When copper(111) on calcium titanate (100) is calculated with r²SCAN+rVV10 (remark: this method failed a lab check: a work of adhesion's change between two substrates), the work of separation W_sep is 0.96 J/m2, the W_adh (upper limit 2 × metal surface energy) is 0.96 J/m2 and the equilibrium contact angle is 119 deg.
When a two-layer CrCuP₂S₆ slab is calculated with r²SCAN+rVV10, the ideal work of separation is 0.281 J/m2, the in-plane interlayer spring constant per unit area (k_∥) is 14.0 GPa/nm and the vertical distance between the layers' facing surface atoms is 3.117 Å.
When Cu₂CdGeTe₄(103) on top of Cu₂MgSiS₄(010) is calculated with r²SCAN+rVV10, the work of separation W_sep is 0.28 J/m2, the shortest nearest-neighbor distance across the interface is 2.27 Å and the potential step due to the interface dipole is 0.14 eV.
We ran r²SCAN+rVV10 on NbRu(110) on top of aluminum carbide (0001) (remark: this method failed a lab check: work of separation) and found that its work of separation W_sep is 2.39 J/m2.
When dimolybdenum nitride (001) on top of magnesium antimonide (10-11) is calculated with r²SCAN+rVV10 (remark: this method failed a lab check: work of separation), the work of separation W_sep is 1.71 J/m2.
We ran r²SCAN+rVV10 on chrome carbide (001) on top of calcium oxide (100) (remark: this method failed a lab check: work of separation) and found that its work of separation W_sep is 1.08 J/m2.
When P42/mnm RuO2(100) on F-43m AlP(110) is calculated with r²SCAN+rVV10 (remark: this method failed a lab check: work of separation), the work of separation W_sep is 2.11 J/m2.
We ran r²SCAN+rVV10 on Fm-3m Pb(100) on R-3m BaSiF6(10-10) (remark: this method failed a lab check: work of separation) and found that its work of separation W_sep is 0.20 J/m2.